Calculated properties

When NbLiO3 in C2/m is calculated with DFT-PBEsol (remark: doubtful), the directional harmonic mean hole mass ⟨1/mh*⟩⁻¹ is 1.438 m_0. We ran rVV10 on a free-standing 2D crystal of ordered Sn0.5Ge0.5F2 in P21 (2 layers) (remark: doubtful) and found that its directional harmonic mean hole mass ⟨1/mh*⟩⁻¹ is 4.808 m_0.